DFT results

formula, case, method, remark, ¹¹⁵In C_Q [MHz]
amorphous In-Zn oxide (In:Zn = 1:5), "In atom (bonded to 6 O; 3.84 Å from the defect) at an O vacancy holding two H (charge 0; as two H on metals; the missing O was bonded to 2 In and 2 Zn; nearest metals Zn at 2.1 Å, Zn at 2.1 Å, In at 2.2 Å, In at 2.8 Å and Zn at 3.2 Å)", LAK on r²SCAN geometries, "such values missed their lab check, which had only other elements; a learned potential made the glass", -341